Computed values

Task: estimate the HSE12s result for SnCuPdZr (space group F-43m, no. 216).
Answer: lowest zone-center optical phonon frequency (negative if imaginary) 114.2 cm-1

Task: estimate the PBEsol result for Sn2NaAgI6 (space group R3, no. 146).
Answer: lowest zone-center optical phonon frequency (negative if imaginary) 29.70 cm-1, direction-averaged optical dielectric constant 7.136 and long-wavelength index of refraction (isotropic average) 2.671

Task: estimate the PBEsol result for AlCuAg (space group Cc, no. 9).
Answer: lowest zone-center optical phonon frequency (negative if imaginary) 71.66 cm-1, electron-phonon coupling parameter 0.327 and mean free path of electrons at room temperature 14.70 nm

Q: What does AM05 give for ZnIrBa2N (space group P4/mmm, no. 123)?
A: The lowest zone-center optical phonon frequency (negative if imaginary) is 24.97 cm-1.